Na2Se3 in Cmc21
functional: r2SCAN
remark: doubtful
hole mass (harmonic mean over directions): 0.971 m_e

Ga2PAs in Pmn21
functional: GFN1-xTB (tight binding)
shear modulus (Hill average): 33.75 GPa
Young's modulus (Hill average): 85.91 GPa
Poisson's ratio (Hill average): 0.273
Vickers hardness (empirical estimate): 5.096 GPa
longitudinal speed of sound in a polycrystal: 4.960 km/s
transverse speed of sound in a polycrystal: 2.772 km/s

trigonal lithium indium telluride in P3m1, (11-20) face, 6.8 Å thick film
functional: PBEsol
mean distance to the nearest neighbour: 2.695 Å
distance between the film's outermost nuclei: 5.171 Å
shortest distance between two atoms: 2.625 Å

YScN2 in P4/mmm, (110) surface, 9.5 Å film
functional: PBE
surface energy: 0.90 J/m²